Computed values

gas-phase reaction NbCl5(NMe3) → NbCl5 + NMe3 by a collision-limit estimate on r2SCAN-D4//PBE0-D3(BJ) (remark: not checked against measurements) -> upper-bound log10 k(p→∞) at 200 °C, with k in s⁻¹ 8.8, upper-bound log10 k(p→∞) at 300 °C, with k in s⁻¹ 10.4, upper-bound log10 k(p→∞) at 400 °C, with k in s⁻¹ 11.5
a shorted capacitor of monoclinic (P21/c) ZrO2 (001) between Ni(001) electrodes, 8 cation planes thick, clamped to the polar phase's lattice, twofold axis a along the polar phase's long axis, fcc Ni strained to fit the film, abrupt single-domain model by PBEsol on r2SCAN+rVV10 geometries (remark: the same calculation in HSE06 missed its lab check) -> interfacial E_C − E_F (top and bottom average) 0.95 eV, (Φ_p,top + Φ_p,bottom)/2 2.70 eV
(101̄0) surface of LaCl₃, reaction LaBr2* + Cl* → La vacancy + LaClBr2(g) at a top La atom (originally bonded to 8 Cl), surface unit cell of 1.96 nm² by RPBE//r2SCAN+rVV10 (remark: not checked against measurements) -> etch product desorption energy 2.21 eV
elementary step WCl₆* + H* → WCl₅* + HCl* on W(110) by rev-vdW-DF2 (remark: this method missed its lab check; only an estimate, as no saddle converged; further bonds break past the saddle) -> E_a relative to separately adsorbed reactants 0.51 eV
the aqueous cleavage of the Ta-O bond of TaO(OH)2-OTaO(OH)2 (a cluster model of Ta2O5) by water, 3 further explicit waters, in pure water, hydrolysis by PBE0-D3(BJ)/SMD//B3LYP-D4 (remark: this method missed its lab check; the metal has fewer neighbors than in many solids, so may react far more easily than its film; the metal may hold too few waters; ωB97M-V's barriers on metals are below measured ones; forms with a further bridge, which can be much lower, were left out) -> maximum Gibbs energy rise from the reactants or any minimum to a later transition state at 25 °C 52.1 kJ/mol, log10 of the pseudo-first-order Eyring rate constant per bond in s⁻¹ at 25 °C in pure water 3.7
Sc in place of one Si atom 0.5 Å below the Si/Ti-terminated C54-TiSi2(131) surface, axes a < b < c, Sc relaxes off the site by BEEF-vdW on rescaled rev-vdW-DF2 geometries (remark: the same calculation in rev-vdW-DF2 missed its lab check on pure metals; a host atom moved far off its site) -> substitutional formation energy E_form (Sc supplied by solid scandium, Si removed to solid silicon) -0.31 eV, segregation energy E_seg with respect to the same type of site at a depth of 4.6 Å (negative if this site is favoured) -1.37 eV
Si2N2O, recoiling Si atom, sinoite structure, axes c < b < a, bonded to 3 N and 1 O, 200-atom cell at 0 K, kicked about 3° off the line of one of its bonds, away from that neighbour, 68° from pointing at a bonded neighbour, 81° from the c axis, on a line that passes 1.6 Å from the N atom 0.7 Å ahead, one trajectory after a recoil of 42.8 eV by HSE06 on r2SCAN geometries (remark: not checked against measurements) -> stored energy E_stored of the displacement damage after structural relaxation 21.08 eV
gaseous Te(SiMe3)2, name: bis(trimethylsilyl)tellurium by binary-encounter-Bethe (BEB) theory on G0W0 levels//ωB97X-D3(BJ) (remark: not checked against measurements) -> electron-impact total ionization cross section (TICS) at 50 eV 32.3 Å², electron-impact total ionization cross section (TICS) at 70 eV 32.8 Å², electron-impact total ionization cross section (TICS) at 100 eV 30.8 Å², electron-impact total ionization cross section (TICS) at 200 eV 23.2 Å², electron-impact total ionization cross section (TICS) at 500 eV 13.1 Å², electron-impact total ionization cross section (TICS) at 1000 eV 7.79 Å²
Mg3CdTe4 (P-43m), Se on Te's site, an ordered alloy, in the growth that favours it most, with chemical potentials relative to the elements of -0.98 eV for Se and -0.09 eV for Te by r2SCAN+rVV10 with HSE06 band edges (remark: not checked against measurements) -> energy of formation for net charge +2 with the electron chemical potential at the VBM 1.17 eV, energy of formation for net charge 0 with the electron chemical potential at the VBM 0.27 eV, formation energy ΔE_f with the Fermi level at the center of the bandgap 0.27 eV
(0001)-oriented wurtzite-type Al₀.₆₇Sc₀.₃₃N between Ru(0001) electrodes at zero bias, 8 cation planes thick, ordered alloy with zigzag chains of the rarer cation, hcp Ru strained to fit the film, abrupt single-domain model, with 1 N added for each outermost cation at its top interface by PBEsol with a finer k-mesh on r2SCAN+rVV10 geometries (remark: not checked against measurements) -> energy difference between the two polarisation directions (upward minus downward) -2.51 J m⁻²
reaction Co(tmeda)Cl2* → Co(CH3N(CH2)CH2CH2N(CH3)CH3)Cl2* + H* on Co/Si-terminated CoSi(100) precovered with 6.4 Cl per nm², 1.56 nm² cell, tmeda: tetramethylethylenediamine by optB88-vdW//rev-vdW-DF2 (remark: the same calculation in rev-vdW-DF2 missed its lab check on clean surfaces' barriers; the barrier may be too low, as DFT didn't follow the whole path; any barrier to entering the layer is left out) -> TS energy vs. gas-phase reactant -0.03 eV
wurtzite AlN(0001) film sandwiched between two Al(111) electrodes under short-circuit boundary conditions, 8 cation planes thick, fcc Al strained to fit the film, abrupt single-domain model, polarized from bottom to top, with one N vacancy in the layer of cation plane 3 from the bottom, one per 58 Å², neutral cell, planes counted from the interface that the polarization points away from by r2SCAN+rVV10 (remark: not checked against measurements; an electrode reconstructed) -> local cation–anion polar displacement normal to the interface at cation plane 1 0.51 angstrom, local cation–anion polar displacement normal to the interface at cation plane 2 0.50 angstrom, local cation–anion polar displacement normal to the interface at cation plane 3 0.59 angstrom, local cation–anion polar displacement normal to the interface at cation plane 4 0.60 angstrom, local cation–anion polar displacement normal to the interface at cation plane 5 0.61 angstrom, local cation–anion polar displacement normal to the interface at cation plane 6 0.61 angstrom
O vacancy with added S near the amorphous Al₂O₃/amorphous InGaZn₄O₇ interface, 0.2 Å into the a-Al₂O₃ from interface 1 by TASK (remark: one site in one model; the passivant doesn't stay bonded at the defect; includes a wider rearrangement of the stack; the same calculation in HSE06 missed its lab check) -> trap energy E_T − E_V for the +6/0 transition, with respect to the a-InGaZn₄O₇ valence band 0.49 eV
H-covered Ge(001)-2×1, reaction GeH4(g) + H* → GeH3* + H2(g) (exchange with a surface group; the molecule's Ge atom gives one of its own H atoms to the leaving group, and takes the surface's) at a surface Sn atom next to Ge, 2.56 nm² cell by r2SCAN+rVV10 (remark: not checked against measurements; the path's product lies well above the lowest) -> energy of reaction between isolated reactants and isolated products 0.55 eV, reaction energy from separated reactants to adsorbed products, before desorption 0.50 eV, energy cost of desorbing the gaseous product from the surface 0.05 eV
MeOH adsorbed on α-cristobalite SiO2(101) with 4.9 OCH3 per nm², associative (non-dissociative) adsorption at 0.61 nm⁻² by r2SCAN+rVV10 (remark: not checked against measurements; distant slab atoms move, so it may depend on the cell's size) -> adsorption energy (negative if bound) -0.50 eV
Ga-Zn-O in the amorphous phase (Ga:Zn at. ratio 5:1), Ga atom (bonded to 5 O; 3.97 Å from the defect) at interstitial H (charge -1; as a hydroxyl; nearest metals Ga at 2.4 Å, Ga at 2.5 Å, Ga at 2.6 Å, Ga at 3.1 Å and Ga at 3.2 Å) by r2SCAN (remark: such values missed their lab check; a learned potential made the glass; metals trap two of the electrons; includes a lasting rearrangement of the glass) -> ⁷¹Ga NMR quadrupolar coupling parameter C_Q 11.6 MHz, quadrupolar asymmetry parameter η_Q 0.65
In-Ga-Zn oxide (amorphous, 3:1:2 metal atomic ratio), O atom (bonded to 2 In and 1 Ga; 2.92 Å from the defect) at an O vacancy with one H 3.3 Å away (charge -1; as H on metal; the missing O was bonded to 3 In and 1 Zn; the metals nearest to the vacant site are In at 1.7 Å, In at 2.1 Å, In at 2.5 Å, In at 2.7 Å and Zn at 3.7 Å) by r2SCAN (remark: such values missed their lab check; a learned potential made the glass; it may ionize in a larger cell; metals trap two of the electrons, and in HSE06 such forms are almost never as stable as charge +1) -> C_Q(¹⁷O) 5.14 MHz, quadrupolar asymmetry parameter η_Q 0.58
outward O diffusion at RuAl(110) (Al/Ru termination), adsorbed oxygen at 10.5 atoms per nm² (8 per cell), only the most loosely bound atom below the surface, moving from its most favorable site between 2.15 and 4.3 Å deep to the most favorable one at most 2.15 Å deep by RPBE + harmonic transition-state theory on rescaled rev-vdW-DF2 geometries and vibrations (remark: not checked against measurements) -> decadic logarithm of the 200 °C rate coefficient in s⁻¹ 3.7, decadic logarithm of the 300 °C rate coefficient in s⁻¹ 5.3, decadic logarithm of the 400 °C rate coefficient in s⁻¹ 6.4
In-Ga-Zn oxide (amorphous, 2:3:1 metal atomic ratio), Ga atom (neighbours O at 1.86, 1.87 and 1.87 Å; H at 1.64 Å; nearest metal Ga at 3.01 Å; 1.64 Å from the defect) at interstitial H (charge -1; as H on metal; nearest metals Ga at 1.6 Å, In at 1.9 Å, Ga at 2.9 Å, In at 3.3 Å and Ga at 3.4 Å) by LAK on r2SCAN geometries (remark: such values missed their lab check; a learned potential made the glass; usually not the lowest form at this charge; includes a lasting rearrangement of the glass) -> ⁷¹Ga NMR quadrupolar coupling parameter C_Q -13.5 MHz, quadrupolar asymmetry parameter η_Q 0.52
gaseous CF3CN, name: trifluoroacetonitrile by binary-encounter-Bethe (BEB) theory on G0W0 levels//ωB97X-D3(BJ) (remark: not checked against measurements) -> k_ion (Maxwellian electrons, k_BT = 2 eV) 2.1e-17 m³/s, k_ion (Maxwellian electrons, k_BT = 3 eV) 3.5e-16 m³/s, k_ion (Maxwellian electrons, k_BT = 5 eV) 4e-15 m³/s, k_ion (Maxwellian electrons, k_BT = 10 eV) 3.2e-14 m³/s
V_O with NH added, near the amorphous HfO₂/amorphous In₂O₃ interface, 5.4 Å into the a-HfO₂ from interface 1 by r2SCAN (remark: one site in one model; the passivant doesn't stay bonded at the defect; its depth differs with its charge; this method missed its lab check) -> oxygen-hydrogen bond length, charge state +6 0.975 angstrom, harmonic O–H stretching wavenumber in charge state +6 3564 cm⁻¹, anharmonic ν(O-H), q = +6 3345 cm⁻¹, harmonic O–²H stretching frequency, charge state +6 2594 cm⁻¹, anharmonic O–D stretching-mode wavenumber (q = +6) 2479 cm⁻¹
ordered inverse spinel dizinc stannate (#91), substitutional ruthenium on the tin site by r2SCAN (remark: the spin is unsure) -> number of singly occupied orbitals in the +2 charge state 2, number of singly occupied orbitals in the +1 charge state 3, number of singly occupied orbitals in the 0 charge state 2, number of singly occupied orbitals in the -1 charge state 1, local magnetic moment on the Ru atom in charge state +2, within its PAW sphere 1.73 μ_B, local magnetic moment on the Ru atom in charge state +1, within its PAW sphere 2.09 μ_B
gaseous CaF2, name: calcium difluoride by binary-encounter-Bethe (BEB) theory on G0W0 levels//ωB97X-D3(BJ) (remark: not checked against measurements) -> electron energy at the ionization cross section maximum 94 eV
W diffusion along the Σ5(310)[001] symmetric tilt GB in bcc Mo by PBEsol (remark: the same calculation in r2SCAN missed its lab check) -> activation energy for migration of the W–vacancy pair on Mo sites along [001] 1.45 eV, activation energy for migration of the W–vacancy pair on Mo sites along [13̄0] 1.65 eV, barrier to tungsten migration by an interstitial or interstitialcy mechanism along [001] 0.85 eV, barrier to tungsten migration by an interstitial or interstitialcy mechanism along [13̄0] 1.38 eV
In-Zn-O in the amorphous phase (In:Zn at. ratio 1:5), O atom (neighbours Zn at 1.88 Å (which has 4 O), Zn at 1.92 Å (4 O), In at 2.09 Å (5 O)), undefected host, quenched structure no. 1, broadening width 1 eV, energies corrected to reproduce the experimental peak in ZnO by LAK with a full core hole on r2SCAN geometries (remark: such values missed their lab check; a learned potential made the glass) -> O K-edge absorption onset at a cross section of 0.25 Mb 530.90 eV, centroid energy of the O K-edge absorption spectrum between 528 and 548 eV 538.50 eV, location of the 1st of 5 maxima in the O K-edge absorption cross-section 533.4 eV, energy of the 2nd of 5 peaks in the O K-edge XANES 536.9 eV, position of the 3rd of 5 oxygen K-edge X-ray absorption peaks 541.7 eV, oxygen K-edge absorption peak energy (4th of 5 peaks) 544.0 eV
N replacing O near the interface of an amorphous HfO₂ layer on amorphous InGaZn₄O₇, 4.0 Å into the amorphous InGaZn4O7 from interface 2, at a site bonded to 1 Ga + 2 Zn, Fermi level at the VBM of amorphous InGaZn4O7, against N2 molecules and O2 molecules by HISS (remark: one site in one model; includes a wider rearrangement of the stack; not converged with the cell's size; an unsure charge correction; not checked against measurements) -> formation energy, charge state +5 -7.05 eV
a single Zr adatom at a close-packed step of V(110) by transition-state theory on PBEsol (remark: the same calculation in r2SCAN+rVV10 missed its lab check on barriers; only a scale, as the barrier is under 3 kT) -> k_terrace per path for hopping (T = 250 °C) 1.9e+11 s⁻¹, k_terrace per path for hopping (T = 400 °C) 3.3e+11 s⁻¹
amorphous In-Ga-Zn oxide (In:Ga:Zn = 2:1:3), Zn atom (bonded to 4 O at 1.97 to 2.03 Å), defect-free, quenched sample 4 by HSE06 on r2SCAN geometries (remark: such values missed their lab check; a learned potential made the glass) -> C_Q(⁶⁷Zn) -4.2 MHz
SiHCl₃* → SiHCl₂* + Cl* elementary reaction on Si-terminated NbSi₂ ((101̄2) facet) with an Cl precoverage of 9.1 per nm², 1.53 nm² surface supercell by harmonic transition-state theory on optB88-vdW//rev-vdW-DF2 (remark: the same calculation in rev-vdW-DF2 missed its lab check on clean surfaces' barriers; the layer has a lower arrangement that the search missed; the surface itself rearranges; counts from the reactant's rearranged layer; the top may be too high, as its layer is in a higher form than the reactant's; the search may have missed a lower arrangement of the layer; may include a further rebuilding of the surface) -> decadic logarithm of the reactive sticking coefficient at 300 °C in the absence of blocking by the layer -20.1
columbium carbide (#225), substitutional cadmium on the carbon site by PBEsol on r2SCAN geometries (remark: not checked against measurements; the ideal crystal is unstable in this method) -> defect formation energy of dissolved Cd, carbon chemical potential from diamond, Cd from its bulk 5.88 eV
perovskite LaLuO3, (111) film at 0% biaxial strain, space group Pnma by PBEsol (remark: not checked against measurements) -> strain energy relative to the unstrained cell 9.8 meV per formula unit, mean in-plane stress (positive for tension) -1.5 GPa
indium gallium zinc oxide, oxygen recoil atom, layered, Ga/Zn ordering, b < a < c, PKA with 3 In and 1 Zn nearest neighbours, 182 atoms at 0 K, fired roughly 3° away from [100], 60° from the closest bond, track passing 0.9 Å from the In atom 3.9 Å ahead, one simulation of a 14.3 eV kick by RPBE on r2SCAN geometries (remark: not checked against measurements; may depend on the k-points and the cell's size) -> excess potential energy ΔE_pot over the pristine lattice at the trajectory's highest-energy snapshot 10.82 eV